First-principles data

tetragonal InPt2Sc (space group P4/mmm, tetragonal) / optB88-vdW (remark: doubtful) / average vF: 5.037 10⁵ m/s
W3Mn (space group Fm-3m) / revTPSS (remark: doubtful) / average vF: 3.223 10⁵ m/s
AuSn (space group P-6m2), on the lattice of AuAl / HSE12s (remark: doubtful) / average vF: 11.08 10⁵ m/s
YLaAgCu (space group F-43m) / MGGAC (remark: doubtful) / average vF: 3.594 10⁵ m/s
orthorhombic Al3In (space group Cmmm, orthorhombic) / PBEsol (remark: doubtful) / average vF: 12.03 10⁵ m/s
cubic SnTi3 (space group Pm-3m, cubic), +1% uniaxial strain along [111], other dimensions held / rSCAN (remark: doubtful) / average vF: 1.868 10⁵ m/s
tetragonal LiMg2Ni (space group P4/mmm, tetragonal) / rMS-RPBEl (remark: doubtful) / average vF: 4.892 10⁵ m/s
orthorhombic Ba2NaSr (space group Cmm2, orthorhombic), on the lattice of Ba2SrCa / r²SCAN+SOC (remark: doubtful) / average vF: 2.950 10⁵ m/s
hexagonal AlGa (space group P-6m2, hexagonal) / v2-sregTM (remark: doubtful) / average vF: 15.07 10⁵ m/s
tetragonal Au2MgMo (space group P4/mmm, tetragonal) / LDA / average vF: 5.722 10⁵ m/s
hexagonal CaPRh (space group P-6m2, hexagonal) / PBEsol / average vF: 4.767 10⁵ m/s / direction-averaged Drude plasma frequency: 5.809 eV / intraband plasma frequency ωp (E ∥ ab): 6.903 eV / bare c-axis plasma frequency ωp,c: 2.439 eV / orientationally averaged ρλ figure of merit: 9.866 10⁻¹⁶ Ω m² / basal-plane ρλ: 7.356 10⁻¹⁶ Ω m²
tetragonal AgCaLaZn (space group P4mm, tetragonal) / r²SCAN+SOC (remark: doubtful) / average vF: 3.333 10⁵ m/s
cubic HfInMgPd (space group F-43m, cubic) / LDA (remark: doubtful) / average vF: 5.951 10⁵ m/s
NiAs-type SeTi, +1% biaxial strain in the (11-20) plane / PBEsol (remark: doubtful) / average vF: 2.449 10⁵ m/s
tetragonal HfMoRhTa (space group P4mm, tetragonal), on the lattice of TaNbMoRh / WC (remark: doubtful) / average vF: 3.188 10⁵ m/s
trigonal Al3Ir (space group P-3m1, trigonal) / M06-SX (remark: doubtful) / average vF: 7.543 10⁵ m/s